First-principles data

Task: estimate the r2SCAN+rVV10 with HSE06 band edges result for a substitutional Fe impurity at the Ge site in LaInGeS4 in P21.
Answer: unpaired-electron count n_unp at a net charge of +1 3, unpaired-electron count n_unp at a net charge of 0 4, unpaired-electron count n_unp at a net charge of -1 5 and unpaired-electron count n_unp at a net charge of -2 4

Q: What does DFT-r2SCAN give for a (0001)-oriented surface of HfCo3B2 in P6/mmm (top layer half a layer of HfB2, then 3 Co)?
A: The mean in-plane tensile surface stress is 1.7 N/m.

Q: What does DFT-r2SCAN give for a self-trapped electron in Ba2AlNbO6 in Fm-3m?
A: The self-trapping energy is 0.45 eV, the Ec − Et is 1.33 eV and the lattice distortion energy is 0.88 eV.

Task: estimate the DFT-r2SCAN result for the (0001) surface of Co3InSnS2 in R-3m (ending in S over Co3Sn).
Answer: work function φ 5.4 eV